DFT results

crystal, symmetry, system, method, remark, result
Ti3C2N, Immm, -, HSE03, -, volume 9.7 A^3/atom
B1 sodium bromide, -, "+2% uniaxial strain along [110], other dimensions held", DFT (PBEsol), -, directionally averaged hole effective mass (harmonic mean) 1.059 m0; E_strained − E_unstrained 0.577 meV/atom; applied uniaxial stress (σ > 0 for tension) 0.702 GPa
NbPd2, Immm, -2% biaxial strain in the (100) plane, hybrid DFT (HSE06), without LO-TO splitting, maximum zone-center phonon frequency (no LO-TO splitting) 217 1/cm
ordered CaMgSi0.5Ge2.5, Pm, -, DFT (r2SCAN), -, average distance d_avg from Si to the 4 nearest atoms 2.496 angstrom; average distance d_avg from Ge to the 4 nearest atoms 2.575 angstrom
HfSeS, P-3m1, 4 + 4 superlattice, rev-vdW-DF2, -, "κ_l,avg (300 K) 7.633 W/(m·K); lattice thermal conductivity perpendicular to the c axis at 300 K 10.78 W/(m·K); lattice thermal conductivity in the c direction at 300 K 1.330 W/(m·K); average κ_L at 300 K (isotopically pure) 7.713 W/(m·K)"
ZnAlBO4, I-4, at 4 GPa, DD-r²SCANH, -, theoretical min. direct gap 8.480 eV
AgZnGaSe3, Cm, -, MACE-MPA-0 (machine-learned potential), -, volume 25.2 A^3/atom
V4Ir, C2/m, -, MACE-MPA-0 (machine-learned potential), -, lowest zone-center optical phonon frequency (negative if imaginary) 110.4 1/cm
Ta2CrFe, P4/mmm, -, BEEF-vdW, -, mean density of states in a window of roughly ±0.2 eV centred on E_F 0.733 states/eV per atom; mean magnitude of the group velocity on the Fermi surface 2.640 10⁵ m/s; spin polarisation of the electronic states near the Fermi level 18.04 %; maximum local spin moment 0.668 μB
PbSnSSe, P2/m, -1% uniaxial strain along [100], DFT (r2SCAN), -, E_strained − E_unstrained 0.404 meV/atom; applied uniaxial stress (σ > 0 for tension) -0.495 GPa
KAgPbF6, P312, -, BEEF-vdW, -, formation energy per atom -2.11 eV per atom
Ti3SnO8, P-43m, -, r²SCAN-L, -, volume 9.8 A^3/atom